| Compound | Case | Method | Remark | Result |
|---|---|---|---|---|
| MoO2Cl2* on NH-precovered Mo(110), 10.7 NH nm⁻² | 1.12 nm² cell | r²SCAN+rVV10//rev-vdW-DF2 | the same calculation in rev-vdW-DF2 missed its lab check on clean surfaces; the layer rearranges into a higher form than its reference, and a lower one may exist | surface binding energy of the adsorbate, Eb (negative if bound) -3.17 eV |
| trisilylamine adsorbed on Si(100)-(2×1), with one OH and one H on each dimer, and every OH on the same side of the row | coverage 0.85 per nm², intact | HSE06-D3//r²SCAN+rVV10 | not checked against measurements | adsorption energy, negative when adsorption is favourable -0.72 eV |
| VOCl3 adsorbed on the hydroxylated α-Al2O3 (0001) surface (15.3 bridging OH nm⁻²) | coverage 0.73 per nm², intact | r²SCAN+rVV10 | not checked against measurements | adsorption energy, negative when adsorption is favourable -0.52 eV |
| atomic I adsorbed on Si-terminated C54-TiSi2(111) precovered with 8.8 Si per nm² | 1.36 nm² cell | r²SCAN+rVV10//rev-vdW-DF2 | the same calculation in rev-vdW-DF2 missed its lab check on clean surfaces | surface binding energy of the adsorbate, Eb (negative if bound) -2.30 eV; ΔE_ads relative to the clean surface (positive = weaker adsorption) 0.15 eV |
| SiCl4 adsorbed on a free monolayer of MoS2 | coverage 0.72 per nm², intact | HSE06-D3//r²SCAN+rVV10 | not checked against measurements | adsorption energy, negative when adsorption is favourable -0.62 eV |
| NMe3 adsorbed on W(110), with half a layer of O in threefold hollows (2×1) | coverage 0.88 per nm², intact | r²SCAN+rVV10 | not checked against measurements | adsorption energy, negative when adsorption is favourable -1.01 eV |
| acetylacetone (enol) adsorbed on α-cristobalite SiO2(101) with 4.9 single silanols per nm² | coverage 0.61 per nm², intact | ωB97M-V//r²SCAN+rVV10 | the same calculation in r2SCAN+rVV10 missed its lab check | adsorption energy, negative when adsorption is favourable -1.01 eV |
| clean monoclinic HfO2(-111) substrate after WCl5 adsorption | coverage 0.76 per nm², intact | r²SCAN+rVV10 | not checked against measurements | adsorption energy, negative when adsorption is favourable -3.73 eV |
| (CH3)3CNH2 adsorbed on Cu(111) | - | rev-vdW-DF2 | this method missed its lab check | surface binding energy of the adsorbate, Eb (negative if bound) -0.90 eV; formation energy w.r.t. CH4(g) + NH3(g) + H2(g) 1.70 eV |
| Si2H6 adsorbate on a tetragonal MoSi2(112) slab with Si termination and a pre-existing Si adlayer of 16.9 atoms/nm² | 1.24 nm² cell | r²SCAN+rVV10//rev-vdW-DF2 | the same calculation in rev-vdW-DF2 missed its lab check on clean surfaces; the surface itself rearranges; the layer rearranges into a lower form than its reference; the layer has a lower arrangement that the search missed | surface binding energy of the adsorbate, Eb (negative if bound) -0.46 eV; ΔE_ads relative to the clean surface (positive = weaker adsorption) -0.08 eV |
| cymene adsorbed on Ru(0001) | cymene: p-cymene | optB88-vdW//rev-vdW-DF2 | the same calculation in rev-vdW-DF2 missed its lab check | surface binding energy of the adsorbate, Eb (negative if bound) -2.52 eV; formation energy relative to CH4(g) and H2(g) 6.02 eV |
| SiH3F on Ni-terminated delta-Ni2Si(100) (axes b < a < c) | - | r²SCAN+rVV10//rev-vdW-DF2 | the same calculation in rev-vdW-DF2 missed its lab check | surface binding energy of the adsorbate, Eb (negative if bound) -2.13 eV; formation energy w.r.t. HF(g) + SiH4(g) + H2(g) -3.28 eV |
| SiF4 on AlN(0001) with 75% of top Al sites capped by NH2 and 25% by NH3 | coverage 1.00 per nm², intact | RPBE-D3//r²SCAN+rVV10 | not checked against measurements; the slab has an unscreened polarization field | adsorption energy, negative when adsorption is favourable -0.30 eV |
| Al(CH3CH(CH2)CH3)2(Me-amd) adsorbed on Al-terminated θ-CuAl2(001) | Me-amd: N,N'-dimethylacetamidinate | rev-vdW-DF2 | this method missed its lab check | surface binding energy of the adsorbate, Eb (negative if bound) -1.92 eV; formation energy relative to Al(s), CH4(g), NH3(g) and H2(g) 6.52 eV |
| Rh(CH2CHCH2)3 adsorbed on Al/Rh-terminated RhAl(110) | - | RPBE//rev-vdW-DF2 | the same calculation in rev-vdW-DF2 missed its lab check | surface binding energy of the adsorbate, Eb (negative if bound) 0.41 eV; reaction energy of formation from solid rhodium, gaseous CH4 and gaseous H2 11.90 eV |
| cyclo[CH2CH2CH2CHCH] adsorbed on Si/Ti-terminated Ti5Si3(0001) | - | RPBE//rev-vdW-DF2 | the same calculation in rev-vdW-DF2 missed its lab check; its magnetic state may differ from rev-vdW-DF2's; the program warned about an electronic state | surface binding energy of the adsorbate, Eb (negative if bound) -0.69 eV; formation energy relative to CH4(g) and H2(g) 4.68 eV |